Calculated properties

SevenNet-0 (machine-learned potential) gives Si3CO8 in C2 an isotropic aggregate VS of 3.381 km/s and a θD^el of 461.4 K.
r2SCAN gives HgMoNiIr in I4/mmm an isotropic aggregate VS of 2.153 km/s and a θD^el of 291.2 K.
r2SCAN predicts that Zr6CN4O in C2 has an isotropic aggregate VS of 4.521 km/s and a θD^el of 647.6 K.
r2SCAN predicts that Ni6InPdSn3Sb in Pmm2 has an isotropic aggregate VS of 2.067 km/s and a θD^el of 272.3 K.